Relaxed structures from a DFT study of HI adsorbed on Al-terminated Al3Ti(110) precovered with 6.4 I per nm²

They can include metastable forms and reference structures, such as a clean host or a free molecule. Learned potentials proposed many of the starting structures, and made any amorphous part.

A slab (Al66HI10Ti18), relaxed in rev-vdW-DF2 with the first 48 atoms held:
95
Lattice="10.842 0 0 -2.7105 12.9145 0 0 0 27.5" pbc="T T F"
Al 1.355 2.152 6
Al 4.066 2.152 6
Al 6.776 2.152 6
Al 9.487 2.152 6
Al -1.355 6.457 6
Al 1.355 6.457 6
Al 4.066 6.457 6
Al 6.776 6.457 6
Al -1.355 10.762 6
Al 1.355 10.762 6
Al 4.066 10.762 6
Al 6.776 10.762 6
Al 0 0 7.355
Ti 2.711 0 7.355
Al 5.421 0 7.355
Ti 8.132 0 7.355
Ti 0 4.305 7.355
Al 2.71 4.305 7.355
Ti 5.421 4.305 7.355
Al 8.132 4.305 7.355
Al 0 8.61 7.355
Ti 2.711 8.61 7.355
Al 5.421 8.61 7.355
Ti 8.131 8.61 7.355
Al 1.355 2.152 8.71
Al 4.066 2.152 8.71
Al 6.776 2.152 8.71
Al 9.487 2.152 8.71
Al -1.355 6.457 8.71
Al 1.355 6.457 8.71
Al 4.066 6.457 8.71
Al 6.776 6.457 8.71
Al -1.355 10.762 8.71
Al 1.355 10.762 8.71
Al 4.066 10.762 8.71
Al 6.776 10.762 8.71
Ti 0 0 10.066
Al 2.711 0 10.066
Ti 5.421 0 10.066
Al 8.132 0 10.066
Al 0 4.305 10.066
Ti 2.71 4.305 10.066
Al 5.421 4.305 10.066
Ti 8.132 4.305 10.066
Ti 0 8.61 10.066
Al 2.711 8.61 10.066
Ti 5.421 8.61 10.066
Al 8.131 8.61 10.066
Al 1.342 2.152 11.412
Al 4.065 2.186 11.397
Al 6.785 2.167 11.361
Al 9.475 2.169 11.368
Al -1.339 6.447 11.373
Al 1.354 6.456 11.376
Al 4.049 6.469 11.374
Al 6.777 6.456 11.434
Al -1.357 10.729 11.397
Al 4.08 10.745 11.367
Al 6.77 10.75 11.361
Al 1.367 10.76 11.411
Ti 2.712 0.001 12.704
Ti 8.131 0.003 12.703
Ti -0.017 4.266 12.838
Ti 5.394 4.293 12.842
Ti 2.728 8.644 12.841
Ti 8.159 8.618 12.848
Al 10.831 0.026 12.928
Al 2.677 4.279 12.91
Al 8.099 4.294 12.923
Al 0.034 8.635 12.915
Al 5.455 8.614 12.923
Al 2.719 12.885 12.94
Al 6.751 2.106 14.025
Al 4.117 6.393 13.994
Al 1.358 6.457 13.995
Al 9.439 6.509 13.991
Al 6.8 10.803 14.019
Al -1.299 10.928 14.049
Al 4.02 2.003 14.056
Al 9.495 2.13 14.071
Al 4.054 10.776 14.053
Al 1.35 2.07 14.202
Al 1.362 10.841 14.208
Al 6.778 6.448 14.262
I 4.447 3.67 16.036
I -0.161 5.178 15.977
I 2.916 7.75 15.974
I -1.847 9.255 15.988
I 8.049 2.133 16.394
I 5.465 10.892 16.378
I 1.095 1.388 16.712
I 1.548 11.476 16.765
I 6.798 6.439 16.879
H 0.845 9.44 18.333
I 0.41 8.16 19.282

A slab (Al66HI10Ti18), relaxed in rev-vdW-DF2 with the first 48 atoms held:
95
Lattice="10.842 0 0 -2.7105 12.9145 0 0 0 27.5" pbc="T T F"
Al 1.355 2.152 6
Al 4.066 2.152 6
Al 6.776 2.152 6
Al 9.487 2.152 6
Al -1.355 6.457 6
Al 1.355 6.457 6
Al 4.066 6.457 6
Al 6.776 6.457 6
Al -1.355 10.762 6
Al 1.355 10.762 6
Al 4.066 10.762 6
Al 6.776 10.762 6
Al 0 0 7.355
Ti 2.711 0 7.355
Al 5.421 0 7.355
Ti 8.132 0 7.355
Ti 0 4.305 7.355
Al 2.71 4.305 7.355
Ti 5.421 4.305 7.355
Al 8.132 4.305 7.355
Al 0 8.61 7.355
Ti 2.711 8.61 7.355
Al 5.421 8.61 7.355
Ti 8.131 8.61 7.355
Al 1.355 2.152 8.71
Al 4.066 2.152 8.71
Al 6.776 2.152 8.71
Al 9.487 2.152 8.71
Al -1.355 6.457 8.71
Al 1.355 6.457 8.71
Al 4.066 6.457 8.71
Al 6.776 6.457 8.71
Al -1.355 10.762 8.71
Al 1.355 10.762 8.71
Al 4.066 10.762 8.71
Al 6.776 10.762 8.71
Ti 0 0 10.066
Al 2.711 0 10.066
Ti 5.421 0 10.066
Al 8.132 0 10.066
Al 0 4.305 10.066
Ti 2.71 4.305 10.066
Al 5.421 4.305 10.066
Ti 8.132 4.305 10.066
Ti 0 8.61 10.066
Al 2.711 8.61 10.066
Ti 5.421 8.61 10.066
Al 8.131 8.61 10.066
Al 1.342 2.152 11.411
Al 4.065 2.187 11.396
Al 6.785 2.167 11.361
Al 9.476 2.168 11.368
Al -1.339 6.446 11.374
Al 1.354 6.456 11.375
Al 4.049 6.468 11.377
Al 6.777 6.457 11.432
Al -1.356 10.728 11.394
Al 4.079 10.746 11.368
Al 6.769 10.749 11.361
Al 1.368 10.762 11.412
Ti 2.711 0.001 12.705
Ti 8.13 0.001 12.702
Ti -0.016 4.265 12.839
Ti 5.395 4.297 12.845
Ti 2.728 8.647 12.838
Ti 8.158 8.617 12.848
Al 10.831 0.025 12.927
Al 2.68 4.28 12.911
Al 8.099 4.294 12.924
Al 0.034 8.635 12.912
Al 5.454 8.616 12.929
Al 2.719 12.885 12.935
Al 6.75 2.106 14.023
Al 4.115 6.402 14.002
Al 1.358 6.459 13.992
Al 9.442 6.51 13.992
Al 6.801 10.805 14.02
Al -1.306 10.922 14.048
Al 4.022 2.003 14.058
Al 9.494 2.129 14.068
Al 4.055 10.779 14.063
Al 1.351 2.068 14.198
Al 1.361 10.842 14.206
Al 6.781 6.453 14.259
I -0.161 5.128 15.948
I 4.434 3.659 16.05
I 2.88 7.748 15.99
I -1.789 9.253 16.005
I 8.045 2.115 16.392
I 5.488 10.86 16.385
I 1.09 1.373 16.703
I 1.576 11.489 16.726
I 6.764 6.446 16.903
H 8.884 6.897 18.488
I -0.655 7.23 19.442

A slab (Al66HI10Ti18), relaxed in rev-vdW-DF2 with the first 48 atoms held:
95
Lattice="10.842 0 0 -2.7105 12.9145 0 0 0 27.5" pbc="T T F"
Al 1.355 2.152 6
Al 4.066 2.152 6
Al 6.776 2.152 6
Al 9.487 2.152 6
Al -1.355 6.457 6
Al 1.355 6.457 6
Al 4.066 6.457 6
Al 6.776 6.457 6
Al -1.355 10.762 6
Al 1.355 10.762 6
Al 4.066 10.762 6
Al 6.776 10.762 6
Al 0 0 7.355
Ti 2.711 0 7.355
Al 5.421 0 7.355
Ti 8.132 0 7.355
Ti 0 4.305 7.355
Al 2.71 4.305 7.355
Ti 5.421 4.305 7.355
Al 8.132 4.305 7.355
Al 0 8.61 7.355
Ti 2.711 8.61 7.355
Al 5.421 8.61 7.355
Ti 8.131 8.61 7.355
Al 1.355 2.152 8.71
Al 4.066 2.152 8.71
Al 6.776 2.152 8.71
Al 9.487 2.152 8.71
Al -1.355 6.457 8.71
Al 1.355 6.457 8.71
Al 4.066 6.457 8.71
Al 6.776 6.457 8.71
Al -1.355 10.762 8.71
Al 1.355 10.762 8.71
Al 4.066 10.762 8.71
Al 6.776 10.762 8.71
Ti 0 0 10.066
Al 2.711 0 10.066
Ti 5.421 0 10.066
Al 8.132 0 10.066
Al 0 4.305 10.066
Ti 2.71 4.305 10.066
Al 5.421 4.305 10.066
Ti 8.132 4.305 10.066
Ti 0 8.61 10.066
Al 2.711 8.61 10.066
Ti 5.421 8.61 10.066
Al 8.131 8.61 10.066
Al 1.344 2.155 11.411
Al 4.066 2.185 11.398
Al 6.783 2.166 11.361
Al 9.473 2.17 11.367
Al -1.34 6.447 11.373
Al 1.355 6.456 11.374
Al 4.05 6.467 11.374
Al 6.776 6.457 11.434
Al -1.357 10.729 11.395
Al 4.079 10.745 11.369
Al 6.769 10.748 11.361
Al 1.367 10.762 11.412
Ti 2.709 0.002 12.703
Ti 8.13 0 12.702
Ti -0.017 4.267 12.836
Ti 5.394 4.295 12.848
Ti 2.726 8.645 12.837
Ti 8.159 8.619 12.845
Al 10.83 0.028 12.938
Al 2.676 4.275 12.915
Al 8.099 4.296 12.925
Al 0.035 8.633 12.907
Al 5.453 8.615 12.921
Al 2.719 12.889 12.932
Al 6.753 2.109 14.023
Al 4.112 6.399 13.994
Al 1.354 6.456 13.993
Al 9.435 6.514 13.99
Al 6.8 10.802 14.02
Al -1.303 10.922 14.046
Al 4.012 1.993 14.057
Al 9.497 2.134 14.059
Al 4.053 10.779 14.062
Al 1.348 2.062 14.208
Al 1.36 10.844 14.206
Al 6.774 6.457 14.261
I 4.524 3.664 16.012
I -0.189 5.18 15.985
I 2.89 7.753 15.98
I -1.813 9.228 15.977
I 8.082 2.054 16.386
I 5.473 10.833 16.378
I 1.55 11.489 16.731
I 1.169 1.536 16.784
I 6.771 6.468 16.882
H -2.154 12.325 18.284
I 8.283 11.294 19.5

A slab (Al66HI10Ti18), relaxed in rev-vdW-DF2 with the first 48 atoms held:
95
Lattice="10.842 0 0 -2.7105 12.9145 0 0 0 27.5" pbc="T T F"
Al 1.355 2.152 6
Al 4.066 2.152 6
Al 6.776 2.152 6
Al 9.487 2.152 6
Al -1.355 6.457 6
Al 1.355 6.457 6
Al 4.066 6.457 6
Al 6.776 6.457 6
Al -1.355 10.762 6
Al 1.355 10.762 6
Al 4.066 10.762 6
Al 6.776 10.762 6
Al 0 0 7.355
Ti 2.711 0 7.355
Al 5.421 0 7.355
Ti 8.132 0 7.355
Ti 0 4.305 7.355
Al 2.71 4.305 7.355
Ti 5.421 4.305 7.355
Al 8.132 4.305 7.355
Al 0 8.61 7.355
Ti 2.711 8.61 7.355
Al 5.421 8.61 7.355
Ti 8.131 8.61 7.355
Al 1.355 2.152 8.71
Al 4.066 2.152 8.71
Al 6.776 2.152 8.71
Al 9.487 2.152 8.71
Al -1.355 6.457 8.71
Al 1.355 6.457 8.71
Al 4.066 6.457 8.71
Al 6.776 6.457 8.71
Al -1.355 10.762 8.71
Al 1.355 10.762 8.71
Al 4.066 10.762 8.71
Al 6.776 10.762 8.71
Ti 0 0 10.066
Al 2.711 0 10.066
Ti 5.421 0 10.066
Al 8.132 0 10.066
Al 0 4.305 10.066
Ti 2.71 4.305 10.066
Al 5.421 4.305 10.066
Ti 8.132 4.305 10.066
Ti 0 8.61 10.066
Al 2.711 8.61 10.066
Ti 5.421 8.61 10.066
Al 8.131 8.61 10.066
Al 1.343 2.153 11.413
Al 4.067 2.186 11.396
Al 6.785 2.166 11.36
Al 9.475 2.169 11.368
Al -1.339 6.445 11.376
Al 1.357 6.458 11.376
Al 4.049 6.468 11.372
Al 6.775 6.458 11.434
Al -1.354 10.729 11.398
Al 4.077 10.746 11.369
Al 6.767 10.748 11.361
Al 1.368 10.763 11.408
Ti 0.002 12.912 12.707
Ti 5.422 12.913 12.702
Ti -0.017 4.269 12.841
Ti 5.394 4.298 12.846
Ti 8.159 8.621 12.841
Ti 2.727 8.65 12.839
Al 10.834 0.029 12.934
Al 2.677 4.28 12.912
Al 8.099 4.301 12.926
Al 0.032 8.636 12.912
Al 5.454 8.62 12.922
Al 2.722 12.888 12.931
Al 6.749 2.111 14.017
Al 4.116 6.404 13.99
Al 1.35 6.456 13.994
Al 9.44 6.52 14.002
Al 6.805 10.809 14.023
Al 4.018 1.999 14.056
Al 9.497 2.134 14.063
Al 4.061 10.783 14.068
Al -1.309 10.912 14.062
Al 1.351 2.071 14.205
Al 1.364 10.841 14.196
Al 6.777 6.467 14.264
I 4.491 3.669 16.023
I -0.195 5.152 15.986
I 2.868 7.738 15.971
I -1.715 9.255 16.055
I 8.055 2.039 16.379
I 5.509 10.784 16.389
I 1.115 1.412 16.721
I 1.606 11.605 16.713
I 6.752 6.49 16.876
H 2.608 10.054 18.597
I 3.314 9.098 19.744
